{"formula": "cubic Mn3B7O13I boracite", "xc": "r2SCAN+U and HSE06", "elastic constant (C11) [GPa]": 315, "elastic constant (C12) [GPa]": 82.2, "elastic constant (C44) [GPa]": 75.5}
{"formula": "LiTaO2", "sg": "P63/mmc, no. 194", "case": "T = 600 K", "xc": "r²SCAN", "median speed (heat carriers along the worst direction) [km/s]": 3.4, "median lifetime (heat carriers along the worst direction) [ps]": 18}
{"formula": "Ti4GeSi3", "sg": "P21/m, no. 11", "xc": "r²SCAN", "remark": "may be too low, without LO-TO splitting", "highest phonon frequency [cm-1]": 464}
{"formula": "BaTi4O9", "sg": "Pmmn, no. 59", "xc": "r²SCAN", "band edge's slope at 300 K (valence edge at a fixed lattice) [meV/K]": 0.47, "band edge's zero point shift (valence edge at a fixed lattice) [meV]": 362, "band edge's shift at 300 K (valence edge at a fixed lattice) [meV]": 437}
{"formula": "Ca2InGaO5", "sg": "Cmc21", "xc": "r²SCAN", "remark": "signs depend on the cell's orientation", "electrons' part of the Pockels coefficient (r23) [pm/V]": 0.65, "electrons' part of the Pockels coefficient (r42) [pm/V]": 0.66, "electrons' part of the Pockels coefficient (r51) [pm/V]": -0.12, "electrons' part of the Pockels coefficient (r13) [pm/V]": -0.11, "electrons' part of the Pockels coefficient (r33) [pm/V]": -0.20}
{"formula": "Sr3GaRhO6", "sg": "R-3c", "case": "at 300 K", "xc": "r²SCAN", "frequency below which heat is carried (50%) [cm-1]": 60, "frequency below which heat is carried (90%) [cm-1]": 210}
{"formula": "SrIrO4", "sg": "C2/c, no. 15", "xc": "HSE06", "electronic permittivity": 4.96, "refractive index": 2.23, "birefringence": 0.425, "reflectance below the gap": 0.145, "electronic polarisability [Å³ per formula unit]": 12.3}
{"formula": "BiCuP2Se6", "sg": "R-3, no. 148", "case": "T = 300 K", "xc": "r2SCAN+rVV10", "lattice thermal conductivity [W/(m K)]": 0.98, "isotopically pure lattice thermal conductivity [W/(m K)]": 0.99, "lattice thermal conductivity in 100 nm grains [W/(m K)]": 0.75, "lattice thermal diffusivity [mm²/s]": 0.65, "isochoric heat capacity [MJ/(m³ K)]": 1.52, "heat capacity weighted anharmonic linewidth percent of frequency": 2.5}
{"formula": "MnZr(BO3)2", "sg": "R-3", "case": "at 300 K", "xc": "r2SCAN+U", "frequency below which heat is carried (50%) [cm-1]": 87, "frequency below which heat is carried (90%) [cm-1]": 211}
{"formula": "Sr2TiO3F2", "sg": "P4/nmm, no. 129", "case": "holes", "xc": "HSE06+SOC", "Seebeck coefficient at 600 K (doping 1e+18 per cm³) [μV/K]": 650, "Seebeck coefficient at 600 K (doping 1e+19 per cm³) [μV/K]": 452, "Seebeck coefficient at 600 K (doping 1e+20 per cm³) [μV/K]": 254, "Seebeck coefficient at 600 K (doping 1e+21 per cm³) [μV/K]": 70}
{"formula": "MgCd2Se3", "sg": "Imm2, no. 44", "xc": "r2SCAN+rVV10 and r2SCAN", "strongest Raman line [cm-1]": 59, "strongest Raman line percent of area": 46, "strongest Raman line efficiency [×10⁻⁹ per cm per sr]": 240, "total Raman efficiency [×10⁻⁹ per cm per sr]": 520, "mean electronic permittivity": 5.54}
{"formula": "VO2(M1)", "xc": "r2SCAN+U", "rms displacement along one axis at 298 K (V) [Å]": 0.068, "rms displacement along one axis at 298 K (O) [Å]": 0.072}
{"formula": "HoAu2", "sg": "I4/mmm, no. 139", "xc": "r²SCAN", "superconducting temperature at other mu star without 4f moments (0.10) [K]": 0.00, "superconducting temperature at other mu star without 4f moments (0.16) [K]": 0.00}
{"formula": "Mn5Ga6", "sg": "C2/m, no. 12", "xc": "r²SCAN", "highest phonon frequency [cm-1]": 258, "mean phonon frequency [cm-1]": 162, "Debye temperature of the mean phonon frequency [K]": 311, "widest phonon gap [cm-1]": 0, "zero point energy [meV/atom]": 30.2, "isochoric specific heat at 298 K [J/(g K)]": 0.375}
{"formula": "Zn2Al2S5", "sg": "P21, no. 4", "case": "T = 300 K", "xc": "r²SCAN", "lattice thermal conductivity within one 100 nm grain (a) [W/(m K)]": 3.0, "lattice thermal conductivity within one 100 nm grain (b) [W/(m K)]": 4.1, "lattice thermal conductivity within one 100 nm grain (c) [W/(m K)]": 2.8}
{"formula": "Ga2AlAsTe3", "sg": "Cm", "xc": "HSE06+SOC", "undoped Seebeck coefficient with scattering by density of states (600 K) [μV/K]": -422, "undoped Seebeck coefficient with scattering by density of states (900 K) [μV/K]": -265}
{"formula": "KNdGeS4", "sg": "P21, no. 4", "xc": "r2SCAN and r2SCAN+rVV10", "remark": "signs depend on the cell's orientation", "Pockels coefficient (r63) [pm/V]": -0.17, "Pockels coefficient (r41) [pm/V]": -0.05}
{"formula": "half-Heusler TiNiSn", "sg": "F-43m", "case": "electrons", "xc": "r2SCAN+SOC", "remark": "The undoped crystal's own electrons and holes change the coefficient by 10 μV/K or more up to 10¹⁹ per cm³ at 600 K and up to 10²⁰ at 900 K, and the second set's often at heavier doping and lower temperature too. Those values hang on the gap, and on giving electrons and holes the same relaxation time. HSE06 gives these bands a gap of 0.60 eV", "Seebeck coefficient at 600 K (doping 1e+18 per cm³) [μV/K]": -219, "Seebeck coefficient at 600 K (doping 1e+19 per cm³) [μV/K]": -449, "Seebeck coefficient at 600 K (doping 1e+20 per cm³) [μV/K]": -289, "Seebeck coefficient at 600 K (doping 1e+21 per cm³) [μV/K]": -118}
{"formula": "LiInSi2O6 clinopyroxene", "xc": "r²SCAN", "static dielectric constant": 7.2}
{"formula": "YAgW2O8", "sg": "C2/m", "case": "at 600 K", "xc": "r²SCAN", "lattice thermal conductivity within one 100 nm grain (a) [W/(m K)]": 0.89, "lattice thermal conductivity within one 100 nm grain (b) [W/(m K)]": 0.89, "lattice thermal conductivity within one 100 nm grain (c) [W/(m K)]": 0.99}
{"formula": "ZnNiF4", "sg": "Cmmm, no. 65", "xc": "HSE06", "electronic permittivity": 2.37, "refractive index": 1.54, "birefringence": 0.039, "reflectance below the gap": 0.045, "electronic polarisability [Å³ per formula unit]": 5.09}
{"formula": "V2CP MAX phase", "xc": "r²SCAN", "percent change of axes for 1 percent of volume (a)": 0.36, "percent change of axes for 1 percent of volume (c)": 0.27}
{"formula": "PKU-5 (Al4B6O15)", "case": "holes", "xc": "r2SCAN+SOC", "Seebeck coefficient at 600 K (doping 1e+18 per cm³) [μV/K]": 775, "Seebeck coefficient at 600 K (doping 1e+19 per cm³) [μV/K]": 577, "Seebeck coefficient at 600 K (doping 1e+20 per cm³) [μV/K]": 378, "Seebeck coefficient at 600 K (doping 1e+21 per cm³) [μV/K]": 176}
{"formula": "2H-SnS2", "sg": "P-3m1, no. 164", "case": "T = 600 K", "xc": "r2SCAN+rVV10", "lattice thermal conductivity (a) [W/(m K)]": 7.5, "lattice thermal conductivity (b) [W/(m K)]": 7.5, "lattice thermal conductivity (c) [W/(m K)]": 1.1}
{"formula": "Li3Pb", "sg": "Fm-3m", "xc": "PBEsol+SOC", "superconducting gap [meV]": 0.077, "London penetration depth [nm]": 49, "coherence length [nm]": 1300, "Sommerfeld coefficient with phonon enhancement [mJ/(K² mol of formula units)]": 4.4, "states of both spins at Fermi level [per eV per atom]": 0.32, "plasma energy [eV]": 4.8}
{"formula": "Tb6RhBr10", "sg": "P-1, no. 2", "xc": "r2SCAN+rVV10", "remark": "4f levels left out", "energy above hull [meV/atom]": 0.0, "density [g/cm³]": 5.88, "net moment without 4f moments [μB per formula unit]": 1}
{"formula": "NiAl2S4", "sg": "Imma, no. 74", "xc": "r2SCAN and HSE06", "highest polar longitudinal frequency [cm-1]": 490}
{"formula": "CaV2O6", "sg": "C2/m, no. 12", "xc": "r²SCAN", "highest phonon frequency [cm-1]": 1050, "highest longitudinal phonon frequency at gamma [cm-1]": 1050, "mean phonon frequency [cm-1]": 401, "Debye temperature of the mean phonon frequency [K]": 769, "widest phonon gap [cm-1]": 57, "zero point energy [meV/atom]": 74.5}
{"formula": "Mo2SeS3", "sg": "P3m1, no. 156", "xc": "HSE06+SOC", "undoped Seebeck coefficient (a, 600 K) [μV/K]": -303, "undoped Seebeck coefficient (a, 900 K) [μV/K]": -188}
{"formula": "Ba4AgAuO6", "sg": "Cmcm, no. 63", "case": "holes", "xc": "HSE06+SOC", "highest power factor over relaxation time (300 K) [×10¹⁰ W/(m K² s)]": 7.8, "highest power factor over relaxation time (600 K) [×10¹⁰ W/(m K² s)]": 19, "highest power factor over relaxation time (900 K) [×10¹⁰ W/(m K² s)]": 30}
{"formula": "Ba2ZnSe2F2", "sg": "P-4m2, no. 115", "xc": "r²SCAN", "remark": "signs depend on the cell's orientation", "electrons' part of the Pockels coefficient (r13) [pm/V]": -0.51, "electrons' part of the Pockels coefficient (r51) [pm/V]": -0.63}
{"formula": "Hg3CdTe4", "sg": "Pmn21, no. 31", "case": "electrons", "xc": "r2SCAN+SOC", "remark": "The undoped crystal's own electrons and holes change the coefficient by 10 μV/K or more up to 10¹⁸ per cm³ at 300 K, up to 10¹⁸ at 600 K and up to 10¹⁹ at 900 K, and the second set's often at heavier doping and lower temperature too. Those values hang on the gap, and on giving electrons and holes the same relaxation time. r2SCAN can close a real gap", "highest power factor over relaxation time (300 K) [×10¹⁰ W/(m K² s)]": 0.61, "highest power factor over relaxation time (600 K) [×10¹⁰ W/(m K² s)]": 1.9, "highest power factor over relaxation time (900 K) [×10¹⁰ W/(m K² s)]": 4.0}